Simulation summary

Formula; Symmetry; Case; Functional; Remark; Formation energy [eV]
Ga₃AsN₂; No. 36; neutral interstitial Ga (Gaᵢ), 36 atoms per supercell, pure elements as reference; DFT-PBEsol; -; 5.12
Mo₂S₃Se; No. 31; neutral vacancy on the S sublattice (V_S) (site 2 of 3), 24 atoms per supercell, pure elements as reference; MACE-MPA-0+D3(BJ) (machine-learned potential); -; 3.10
NbSi2C3; P3m1; neutral Nb interstitial, 24-atom cell, from the pure elements; DFT-PBE; doubtful: it includes the strain energy of another functional's geometry; 4.60
MgZn₄O₅; No. 160; neutral vacancy on the O sublattice (V_O) (site 3 of 5), 30 atoms per supercell, pure elements as reference; DFT-PBEsol; -; 4.39